Simulation summary

- BiSbTe5 in Cm, -3% uniaxial strain along [010], other dimensions held: PET-MAD-S 1.6+D3(BJ) (machine-learned potential) (remark: without LO-TO splitting) top zone-centre optical mode 186 cm^-1
- CsLiTeBrCl5 in P1, no. 1: evGW0@PBEsol calculated band gap 5.05 eV
- Fe2CoIr6 in P-31m, +4.5% biaxial strain in the (0001) plane: PBEsol lowest ω_opt(Γ) (< 0 if imaginary) 48.87 cm^-1
- TaWSi2 in Amm2, no. 38: PBEsol bulk resistivity at room temperature 46.2 μΩ-cm